r2SCAN meta-GGA run on Na2Pd6P (Fm-3m, cubic) finished: Bader volume averaged over Na sites = 7.9 Å³, Bader volume averaged over Pd sites = 20.0 Å³, Bader volume averaged over P sites = 11.6 Å³
HSE06 hybrid DFT run on Fe2O(CO3)2 (P321, trigonal) finished: theoretical Eg (direct) = 4.31 eV